Relaxed structures from a DFT study of RuCpEt(CO)2 adsorbed on Co(0001), with a full layer of H in fcc hollows

They can include metastable forms and reference structures, such as a clean host or a free molecule. Learned potentials proposed many of the starting structures, and made any amorphous part.

A slab (C9Co64H26O2Ru, net moment 115.7 μB), relaxed in r2SCAN+rVV10 with the first 32 atoms held:
102
Lattice="9.8533 0 0 -4.9267 8.5332 0 0 0 28" pbc="T T F"
Co 0 1.422 5
Co 2.463 1.422 5
Co 4.927 1.422 5
Co 7.39 1.422 5
Co -1.232 3.555 5
Co 1.232 3.555 5
Co 3.695 3.555 5
Co 6.158 3.555 5
Co -2.463 5.689 5
Co 0 5.689 5
Co 2.463 5.689 5
Co 4.927 5.689 5
Co -3.695 7.822 5
Co -1.232 7.822 5
Co 1.232 7.822 5
Co 3.695 7.822 5
Co 1.232 0.711 7.001
Co 3.695 0.711 7.001
Co 6.158 0.711 7.001
Co 8.622 0.711 7.001
Co 0 2.844 7.001
Co 2.463 2.844 7.001
Co 4.927 2.844 7.001
Co 7.39 2.844 7.001
Co -1.232 4.978 7.001
Co 1.232 4.978 7.001
Co 3.695 4.978 7.001
Co 6.158 4.978 7.001
Co -2.463 7.111 7.001
Co 0 7.111 7.001
Co 2.463 7.111 7.001
Co 4.927 7.111 7.001
Co -0.023 1.438 9.054
Co 2.438 1.437 9.053
Co 4.903 1.438 9.053
Co 7.366 1.437 9.054
Co -1.256 3.569 9.055
Co 1.207 3.57 9.055
Co 3.671 3.569 9.054
Co 6.134 3.57 9.055
Co -2.487 5.702 9.055
Co -0.025 5.703 9.053
Co 2.44 5.702 9.053
Co 4.903 5.703 9.055
Co -3.719 7.837 9.054
Co -1.256 7.837 9.051
Co 1.208 7.837 9.052
Co 3.672 7.836 9.052
Co 1.206 0.728 11.037
Co 3.671 0.728 11.03
Co 6.131 0.726 11.031
Co 8.604 0.729 11.029
Co -0.023 2.857 11.041
Co 2.439 2.856 11.038
Co 4.903 2.861 11.037
Co 7.368 2.859 11.04
Co -1.256 4.989 11.038
Co 1.207 4.994 11.032
Co 3.674 4.993 11.038
Co 6.137 4.991 11.039
Co -2.486 7.123 11.03
Co -0.023 7.125 11.033
Co 2.443 7.119 11.03
Co 4.901 7.124 11.039
H 7.377 0.006 11.931
H 2.445 0.016 11.95
H 4.892 0.006 11.953
H 9.837 0.009 11.961
H 1.211 2.147 11.971
H 3.678 2.146 11.962
H 8.598 2.146 11.965
H 6.138 2.153 11.959
H -0.025 4.277 11.96
H 2.448 4.275 11.954
H 4.907 4.278 11.966
H 7.372 4.278 11.97
H -1.245 6.407 11.954
H 1.213 6.428 11.954
H 3.672 6.41 11.968
H 6.139 6.415 11.963
H 6.104 0.478 13.83
H -2.152 7.189 13.977
H 8.547 0.742 14.269
H 3.615 1.186 14.257
H 3.179 7.571 14.353
O 1.325 5.228 14.557
C 7.951 0.01 14.831
C 6.488 0.405 14.852
C -1.938 7.685 14.911
C 0.897 6.182 15.048
C 3.421 0.491 15.061
H 6.367 1.387 15.319
H 3.451 8.485 15.835
Ru 0.158 7.666 15.871
C -2.059 7.106 16.213
H -2.378 6.099 16.433
C 3.592 0.751 16.451
H 3.894 1.687 16.892
C -1.687 8.092 17.156
C 1.373 7.513 17.251
O 2.098 7.412 18.141
H -1.666 7.966 18.228

A slab (C9Co64H26O2Ru, net moment 115.7 μB), relaxed in r2SCAN+rVV10 with the first 32 atoms held:
102
Lattice="9.8533 0 0 -4.9267 8.5332 0 0 0 28" pbc="T T F"
Co 0 1.422 5
Co 2.463 1.422 5
Co 4.927 1.422 5
Co 7.39 1.422 5
Co -1.232 3.555 5
Co 1.232 3.555 5
Co 3.695 3.555 5
Co 6.158 3.555 5
Co -2.463 5.689 5
Co 0 5.689 5
Co 2.463 5.689 5
Co 4.927 5.689 5
Co -3.695 7.822 5
Co -1.232 7.822 5
Co 1.232 7.822 5
Co 3.695 7.822 5
Co 1.232 0.711 7.001
Co 3.695 0.711 7.001
Co 6.158 0.711 7.001
Co 8.622 0.711 7.001
Co 0 2.844 7.001
Co 2.463 2.844 7.001
Co 4.927 2.844 7.001
Co 7.39 2.844 7.001
Co -1.232 4.978 7.001
Co 1.232 4.978 7.001
Co 3.695 4.978 7.001
Co 6.158 4.978 7.001
Co -2.463 7.111 7.001
Co 0 7.111 7.001
Co 2.463 7.111 7.001
Co 4.927 7.111 7.001
Co -0.023 1.437 9.055
Co 2.44 1.437 9.055
Co 4.903 1.436 9.055
Co 7.366 1.437 9.056
Co -1.255 3.569 9.055
Co 1.208 3.569 9.055
Co 3.672 3.569 9.052
Co 6.135 3.569 9.054
Co -2.485 5.704 9.053
Co -0.024 5.703 9.054
Co 2.439 5.703 9.052
Co 4.904 5.703 9.051
Co -3.718 7.837 9.052
Co -1.256 7.838 9.054
Co 1.208 7.837 9.052
Co 3.672 7.838 9.052
Co 1.214 0.726 11.036
Co 3.671 0.725 11.038
Co 6.136 0.727 11.04
Co 8.597 0.727 11.03
Co -0.021 2.86 11.042
Co 2.44 2.855 11.037
Co 4.906 2.853 11.036
Co 7.365 2.857 11.042
Co -1.252 4.991 11.042
Co 1.207 4.987 11.029
Co 3.672 4.999 11.032
Co 6.141 4.991 11.025
Co -2.484 7.128 11.036
Co -0.028 7.127 11.028
Co 2.45 7.126 11.031
Co 4.898 7.12 11.032
H 9.841 0.007 11.941
H 2.451 4.273 11.95
H 4.906 4.279 11.943
H 1.214 6.419 11.93
H 6.139 6.418 11.947
H 2.445 0.009 11.97
H 4.908 0.014 11.959
H 7.364 0.006 11.957
H 1.211 2.145 11.97
H 3.675 2.146 11.965
H 6.14 2.144 11.975
H 8.604 2.15 11.962
H -0.021 4.282 11.971
H 7.371 4.278 11.964
H -1.255 6.41 11.963
H 3.676 6.413 11.977
H 2.136 5.559 13.885
H 5.906 5.301 13.952
H 3.833 3.637 14.303
H -0.034 6.712 14.314
H 1.28 7.882 14.357
O 8.987 0.312 14.549
C 5.48 5.011 14.9
C 1.869 5.86 14.902
C 0.873 7.002 14.861
C 4.395 4.122 15.088
C 3.92 7.816 15.053
H 1.432 4.989 15.399
Ru 3.756 6.174 15.89
H 0.563 7.313 15.862
C 5.929 5.446 16.187
H -3.103 6.119 16.377
C 4.147 4.011 16.485
H 3.395 3.394 16.953
C 5.107 4.83 17.158
C 2.836 6.966 17.281
H 5.185 4.959 18.227
O 2.291 7.444 18.177
